{"formula": "triclinic Nb₁₁VB₂₃H", "sg": "P1", "xc": "r²SCAN", "density [g/cm³]": 6.71, "cohesive energy [eV/atom]": 6.84, "states at Fermi level [per eV per atom]": 0.282}
{"formula": "Lu8Sc7In4HfN20", "sg": "R3m", "xc": "r²SCAN", "density [g/cm³]": 8.82, "energy above competing phases [meV/atom]": 62, "cohesive energy [eV/atom]": 6.03, "states at Fermi level [per eV per atom]": 0.07}
{"formula": "rhombohedral Zr₃Hg₂C₂ (zirconium mercury carbide)", "sg": "R3̄m", "xc": "r²SCAN", "density [g/cm³]": 9.63, "energy above competing phases [meV/atom]": -23, "cohesive energy [eV/atom]": 5.49, "states at Fermi level [per eV per atom]": 0.24}
{"formula": "triclinic NaCu₃Ti₄O₁₂ (sodium copper titanium oxide)", "sg": "P1̄", "xc": "r²SCAN", "density [g/cm³]": 4.57, "energy above competing phases [meV/atom]": 73, "cohesive energy [eV/atom]": 5.60}
{"formula": "Y16Hf15Sb16", "sg": "I-42m", "case": "no spin", "xc": "r²SCAN", "density [g/cm³]": 8.41, "cohesive energy [eV/atom]": 5.14, "states at Fermi level [per eV per atom]": 0.76}
{"formula": "LaLuO3", "sg": "R3c", "xc": "r²SCAN", "density [g/cm³]": 8.01, "energy above competing phases [meV/atom]": 22, "cohesive energy [eV/atom]": 7.12}
{"formula": "orthorhombic potassium sulfocyanide", "experimental value": "density = 1.88 g/cm³ (298 K)", "xc": "r²SCAN", "density [g/cm³]": 1.93, "energy above competing phases [meV/atom]": 32, "cohesive energy [eV/atom]": 4.57}
{"formula": "orthorhombic RaBaWO₅ (radium barium tungsten oxide)", "sg": "Pnma", "xc": "r²SCAN", "density [g/cm³]": 8.25, "energy above competing phases [meV/atom]": -4, "cohesive energy [eV/atom]": 6.12}
{"formula": "trigonal Cr-Fe compound CrFe₂", "sg": "P3̄m1", "xc": "r²SCAN", "density [g/cm³]": 7.91, "energy above competing phases [meV/atom]": 190, "cohesive energy [eV/atom]": 4.08, "states at Fermi level [per eV per atom]": 0.81}
{"formula": "HgTi4Se8I", "sg": "R3m", "xc": "r²SCAN+rVV10", "density [g/cm³]": 4.02, "cohesive energy [eV/atom]": 4.15, "states at Fermi level [per eV per atom]": 0.392}
{"formula": "monoclinic ordered Mg₀.₂Zn₀.₈O", "sg": "P2₁", "xc": "r²SCAN+rVV10", "density [g/cm³]": 5.18, "energy above competing phases [meV/atom]": 24, "cohesive energy [eV/atom]": 4.17}
{"formula": "Be3N2", "sg": "R-3c", "experimental value": "Be3N2 (cubic, Ia-3): density = 2.71 g/cm³", "xc": "r²SCAN", "density [g/cm³]": 2.76, "cohesive energy [eV/atom]": 5.18}